Simulation summary

interstitial N at the coincidence interface of RuAl(110) with Ti(0001), one solute atom per 1.26 nm², matched at 10:18 surface cells, rotated by 5.3°, Ti strained by -2.2% and -4.2% by RPBE (remark: the same calculation in r2SCAN missed its lab check; an idealized interface, with no sites tried inside the Ti; the conductor would break within itself first) => change in ideal work of separation per segregant atom, Rice-Wang thermodynamic model, segregant on the Ti fracture surface (negative if embrittling) -1.19 eV
amorphous InGaZnO4 (cooled at 3 K/ps), O atom (bonded to 2 In, 1 Ga and 1 Zn at 1.93 to 2.24 Å), defect-free, quenched sample 7 by HSE06 on r2SCAN geometries (remark: such values missed their lab check; a learned potential made the glass) => ¹⁷O QCC (C_Q) 3.27 MHz